Simulation summary

With LDA, we obtain for tetragonal BaTaO3 (space group P4/mmm) (at 4 GPa) a N(E) within ~0.2 eV of EF of 0.234 states/eV per atom.
With LDA, we obtain for monoclinic CdZnCl2Br2 (space group Cm) (+2% biaxial strain in the (100) plane) (remark: doubtful) a hole effective mass (harmonic mean over directions) of 1.387 m_e.
With PET-OMat-S (machine-learned potential), we obtain for rhombohedral Fe4PbSi3 (space group R3) (remark: without LO-TO splitting) a maximum zone-center phonon frequency (no LO-TO splitting) of 404 cm⁻¹.
With LDA, we obtain for orthorhombic AuO2 (space group Fmmm) (+3% biaxial strain in the (001) plane) a N(E) within ~0.2 eV of EF of 0.904 states/eV per atom, an average vF of 2.483 10⁵ m/s, a strain energy per atom of 16.34 meV/atom and an average in-plane normal stress (+ tensile, − compressive) of 5.987 GPa.
Calculations on tetragonal HfWO5 (space group I4mm) with vdW-DF (remark: doubtful) yield a hole effective mass (harmonic mean over directions) of 1.682 m_e.
With LAK, we obtain for NbTa3Si4 (space group Pmmm) (remark: doubtful: it includes the strain energy of another functional's geometry) a ΔHf of -0.2 eV atom⁻¹.
With LDA, we obtain for an ultrathin sheet of SnO (remark: doubtful: it relaxed to a cell whose proportions differ from the given one's by over 8%) an average two-dimensional elastic modulus E2D of 27.45 N/m.
Calculations on Nowotny–Juza LiZnP (+2.25% uniaxial strain along [110], other dimensions held) with PET-MAD-S 1.6 (machine-learned potential) yield a strain energy per atom of 3.497 meV/atom and a uniaxial stress σ (positive in tension) of 3.068 GPa.